First-principles data

Compound & Case & Method & Remark & Result \\
\hline
Cl-substituted hydroxylated α-Al$_2$O$_3$(0001), initially 15.3 bridging OH per nm², with 5.1 per nm² of them replaced by Cl & reaction OH(surface) + HCl(g) → Cl(surface) + H2O(g), 1.37 nm² cell & RPBE//r2SCAN+rVV10 & not checked against measurements; a rebuilt layer, which a real surface needn't reach & mean reaction energy (from zero up to this coverage) 0.02 eV; mean reaction energy (from 0.7 per nm² up to this coverage) -0.03 eV \\
hydroxylated monoclinic HfO$_2$ ($\bar{1}$11) slab, 2.3 terminal OH and 2.3 bridging OH per nm², 4.6 OH per nm² replaced by Br & reaction OH(surface) + HBr(g) → Br(surface) + H2O(g), 1.31 nm² cell & RPBE//r2SCAN+rVV10 & not checked against measurements & mean reaction energy (from zero up to this coverage) -0.12 eV; mean reaction energy (from 3.1 per nm² up to this coverage) 0.18 eV \\
Ru(0001) precovered with 1/4 ML O in hcp hollow sites (2×2) after adsorption of 11.9 Cl atoms per nm² & reaction 1/2 Cl2(g) → Cl(surface), 1.01 nm² cell & r2SCAN+rVV10 & this method missed its lab check; a rebuilt layer, which a real surface needn't reach & mean reaction energy (from zero up to this coverage) -1.45 eV; mean reaction energy (from 7.9 per nm² up to this coverage) -0.17 eV \\
initially bare W(110), after adsorbing 3.5 F per nm² & reaction HF(g) → F(surface) + 1/2 H2(g), 0.85 nm² cell & r2SCAN+rVV10 & this method missed its lab check & mean reaction energy (from zero up to this coverage) -1.38 eV \\
S-covered Al(110) at a coverage of 4.4 S atoms/nm², starting from the clean surface & reaction 1/2 S2(g) → S(surface), 0.90 nm² cell & RPBE//r2SCAN+rVV10 & r2SCAN+rVV10 missed its lab check; a rebuilt layer, which a real surface needn't reach & mean reaction energy (from zero up to this coverage) -2.19 eV; mean reaction energy (from 2.2 per nm² up to this coverage) -2.35 eV \\
β-Si$_3$N$_4$(0001) with 6.0 NH$_2$ and 6.0 NH per nm², after Br-for-NH$_2$ exchange at 2.0 per nm² & reaction NH2(surface) + HBr(g) → Br(surface) + NH3(g), 1.50 nm² cell & rev-vdW-DF2//r2SCAN+rVV10 & not checked against measurements & mean reaction energy (from zero up to this coverage) -0.41 eV; mean reaction energy (from 0.7 per nm² up to this coverage) -0.42 eV \\
S-covered Cu(110) at a coverage of 5.6 S atoms/nm², starting from the clean surface & reaction S(g) → S(surface), 0.72 nm² cell & RPBE//r2SCAN+rVV10 & r2SCAN+rVV10 missed its lab check & mean reaction energy (from zero up to this coverage) -4.26 eV \\
α-cristobalite SiO2(101) with 4.9 F per nm², after replacing 0.6 O per nm² by 2 F each & reaction O(surface) + 2 HF(g) → 2 F(surface) + H2O(g), 1.63 nm² cell & HSE06//r2SCAN+rVV10 & not checked against measurements & mean reaction energy (from zero up to this coverage) -0.66 eV \\
amorphous InGaZnO$_4$ with 3.4 oxygen atoms per nm² of its clean surface exchanged for fluorine at 2 F per O & reaction O(surface) + 2 HF(g) → 2 F(surface) + H2O(g), 1.16 nm² cell & rev-vdW-DF2//r2SCAN+rVV10 & not checked against measurements; a rebuilt layer, which a real surface needn't reach; one patch of a glass that a learned potential made & mean reaction energy (from zero up to this coverage) -1.71 eV; mean reaction energy (from 1.7 per nm² up to this coverage) -1.66 eV \\
initially bare bixbyite In2O3(111), after replacing 6.8 O per nm² by 2 F each & reaction O(surface) + 2 HF(g) → 2 F(surface) + H2O(g), 1.78 nm² cell & r2SCAN+rVV10 & not checked against measurements; a rebuilt layer, which a real surface needn't reach & mean reaction energy (from zero up to this coverage) -1.71 eV; mean reaction energy (from 5.1 per nm² up to this coverage) -1.56 eV \\
Si(100)-(2×1):H (one H on each dimer atom) after adsorbing 2.5 HCl per nm² & reaction HCl(g) → HCl(surface, split or whole), 1.18 nm² cell & RPBE//r2SCAN+rVV10 & r2SCAN+rVV10 missed its lab check on metals; a rebuilt layer, which a real surface needn't reach & mean reaction energy (from zero up to this coverage) -0.54 eV; mean reaction energy (from 1.7 per nm² up to this coverage) -0.56 eV \\
initially bare Ir(111), after adsorbing 1.3 H per nm² & reaction 1/2 H2(g) → H(surface), 0.76 nm² cell & r2SCAN+rVV10 & this method missed its lab check & mean reaction energy (from zero up to this coverage) -0.62 eV \\
Si0.5Ge0.5(100)-(2×1), with one Cl on each dimer atom, after replacing 1.6 Cl per nm² by F & reaction Cl(surface) + HF(g) → F(surface) + HCl(g), 1.23 nm² cell & r2SCAN+rVV10 & this method missed its lab check on metals; one random arrangement of the alloy & mean reaction energy (from zero up to this coverage) -0.17 eV; mean reaction energy (from 0.8 per nm² up to this coverage) -0.17 eV \\
Cl-covered Pt(111) at a coverage of 3.7 Cl atoms/nm², starting from the clean surface & reaction HCl(g) → Cl(surface) + 1/2 H2(g), 0.80 nm² cell & r2SCAN+rVV10 & this method missed its lab check; r2SCAN+rVV10's magnetism here may be an artefact & mean reaction energy (from zero up to this coverage) -0.65 eV \\
H-covered diamond(100) at 19.8 H atoms/nm², starting from the clean (2×1) symmetric-dimer surface & reaction H(g) → H(surface), 1.01 nm² cell & rev-vdW-DF2//r2SCAN+rVV10 & r2SCAN+rVV10 missed its lab check on metals; a rebuilt layer, which a real surface needn't reach; r2SCAN+rVV10's magnetism here may be an artefact & mean reaction energy (from zero up to this coverage) -3.89 eV \\
pristine monoclinic ZrO$_2$($\bar{1}$11) slab after adding 0.8 HF per nm² as adsorbate & reaction HF(g) → HF(surface, split or whole), 1.33 nm² cell & rev-vdW-DF2//r2SCAN+rVV10 & not checked against measurements & mean reaction energy (from zero up to this coverage) -1.90 eV \\
initially bare Ag(111), after adsorbing 3.5 I per nm² & reaction I(g) → I(surface), 0.86 nm² cell & rev-vdW-DF2//r2SCAN+rVV10 & r2SCAN+rVV10 missed its lab check & mean reaction energy (from zero up to this coverage) -2.67 eV \\
initially bare Au(100), after adsorbing 11.9 Br per nm² & reaction Br(g) → Br(surface), 1.34 nm² cell & RPBE//r2SCAN+rVV10 & r2SCAN+rVV10 missed its lab check; a rebuilt layer, which a real surface needn't reach & mean reaction energy (from zero up to this coverage) -1.49 eV \\
Ge(111), with one H on each top Ge atom, after replacing 7.2 H per nm² by I & reaction H(surface) + HI(g) → I(surface) + H2(g), 1.25 nm² cell & r2SCAN+rVV10 & this method missed its lab check on metals & mean reaction energy (from zero up to this coverage) -0.83 eV; mean reaction energy (from 4.8 per nm² up to this coverage) -0.59 eV \\
Br-adsorbed NiAl(110) (θ = 13.0 Br/nm², initially adsorbate-free surface) & reaction Br(g) → Br(surface), 0.92 nm² cell & RPBE//r2SCAN+rVV10 & r2SCAN+rVV10 missed its lab check; a rebuilt layer, which a real surface needn't reach & mean reaction energy (from zero up to this coverage) -2.21 eV \\
initially bare MgO(100) with 0.7 O per nm² removed and 2 Cl put in place of each & reaction O(surface) + Cl2(g) → 2 Cl(surface) + 1/2 O2(g), 1.41 nm² cell & RPBE//r2SCAN+rVV10 & not checked against measurements & mean reaction energy (from zero up to this coverage) 0.12 eV \\
rearranged form of fluorinated β-Ga2O3(010), with terminal F and bridging F, after replacing 0.7 O per nm² by 2 F each & reaction O(surface) + 2 HF(g) → 2 F(surface) + H2O(g), 1.37 nm² cell & HSE06//r2SCAN+rVV10 & not checked against measurements & mean reaction energy (from zero up to this coverage) -0.46 eV \\
initially bare RuAl(110), after adsorbing 16.0 Cl per nm² & reaction Cl(g) → Cl(surface), 1.00 nm² cell & rev-vdW-DF2//r2SCAN+rVV10 & r2SCAN+rVV10 missed its lab check; a rebuilt layer, which a real surface needn't reach; r2SCAN+rVV10's magnetism here may be an artefact & mean reaction energy (from zero up to this coverage) -3.14 eV \\
N-covered Mo(110) at a coverage of 1.2 N atoms/nm², starting from the clean surface & reaction 1/2 N2(g) → N(surface), 0.84 nm² cell & RPBE//r2SCAN+rVV10 & r2SCAN+rVV10 missed its lab check & mean reaction energy (from zero up to this coverage) -1.30 eV \\